Computed values

Compound  Space group  Method  Result
Sr₂ZnGeN  P2₁/m, no. 11  DFT (r2SCAN)  nearest neighbours (Zn–N) 1.90 Å; nearest neighbours (Zn–Ge) 2.49 Å; nearest neighbours (Sr–N) 2.55 Å
AgCu₂ZrCl₈  P1̄, no. 2  r²SCAN+rVV10  magnetic moment 0.00 μB per atom
Ba₂Au₅Zn₅  Amm2, no. 38  DFT (r2SCAN)  shear modulus 22.2 GPa; Young's modulus 60.3 GPa; Poisson ratio 0.36; density 10.4 g/cm³; hydrostatic bulk modulus 69.9 GPa; universal anisotropy index 0.12
RbFe(SeO₃)(SeO₄)  R3̄m, no. 166  r²SCAN+U  Curie Weiss temperature -96 K